When ZrWC$_2$(11$\bar{2}$0) surface (#187) (6.1 Å film) is calculated with GGA-PBEsol, the work function φ is 3.51 eV.
When Ga$_3$AlN$_2$P$_2$ (#8) is calculated with DFT-LDA (remark: doubtful: it includes the strain energy of another functional's geometry), the E$_{form}$ is -0.54 eV/atom.
When Pb$_2$Si$_4$C$_5$Ge (#6) is calculated with GGA-PBE, the density of states within about 0.4 eV of the Fermi energy is 0.146 states/eV per atom.
When Mn2SiGe (P21) is calculated with GGA-PBEsol, the density of states within about 0.2 eV of the Fermi energy is 0.684 states/eV per atom, the DOS spin polarization near E$_F$ is -42.51 % and the maximum spin magnetic moment on a single atom is 1.081 μB.
When a neutral As interstitial in InGaAl5As7 (P1) (28-atom cell) is calculated with GGA-PBE, the calculated largest eigenvalue gap in the neighborhood of the Fermi level is 0.257 eV and the calculated energy of the lowest unoccupied state relative to the highest occupied state is 0.000 eV.
When a tellurium dopant on a sulfur site ($\mathrm{Te_{S}}$) (next to 3 Pt) in SnPtS$_2$Se$_2$ (#156) (1 in 8) is calculated with DFT-LDA (remark: doubtful: it includes the strain energy of another functional's geometry), the energy of substitution is 0.27 eV.
We ran GGA-PBEsol on KY$_2$CuS$_4$ (#63) and found that its calculated largest eigenvalue gap in the neighborhood of the Fermi level is 0.867 eV and its calculated energy of the lowest unoccupied state relative to the highest occupied state is 0.867 eV.
We ran MACE-MPA-0 (machine-learned potential) on the neutral gallium vacancy ($\mathrm{V_{Ga}}$) in Ag$_2$InGaSe$_4$ (#5) (under +2.4% of biaxial strain in the (110) plane, 32-atom cell, from the pure elements) and found that its energy of formation is 3.06 eV.
We ran GGA-PBE on the (11-20) surface of Ni2Ge (P63/mmc) (6.0 Å film) and found that its density of states within about 0.2 eV of the Fermi energy is 0.701 states/eV per atom.
When the neutral oxygen vacancy ($\mathrm{V_{O}}$) (next to 2 Hf and 1 Ti) in HfTiO$_4$ (#11) (24-atom cell, from the pure elements) is calculated with MACE-MPA-0 (machine-learned potential), the energy of formation is 5.25 eV.
When ScHgGaO$_4$(11$\bar{2}$0) surface (#160) (6.7 Å film) is calculated with GGA-PBEsol, the E$_{vac}$ − E$_{VBM}$ is 6.35 eV.
We ran optB88-vdW on As substituting for Si (next to 4 Co) in Co2NiSi6 (P-3m1) (1 in 24) (remark: doubtful: it includes the strain energy of another functional's geometry) and found that its energy of substitution is 0.88 eV.